With ωB97M-V//ωB97X-D3(BJ), we obtain for gaseous CoH(iPr-amd) (name: (N,N'-diisopropylacetamidinato)hydridocobalt) (remark: not a one-electron transition, so may not be a spectrum's first strong band) a Co 3d share of the orbital emptied by vertical ionization of 93 % and a root-mean-square radius of the orbital emptied by vertical ionization of 0.9 Å.